* amorphous InGaZnO4 (cooled at 270 K/ps), Zn atom (bonded to 4 O; 2.46 Å from the defect) at an O vacancy (charge +2; the missing O was bonded to 1 In, 1 Ga and 2 Zn; nearest metals In at 2.2 Å, Ga at 2.4 Å, Zn at 2.4 Å, Zn at 2.5 Å and In at 3.6 Å): LAK on r2SCAN geometries (remark: such values missed their lab check; a learned potential made the glass) quadrupole coupling C_Q of ⁶⁷Zn 43.4 MHz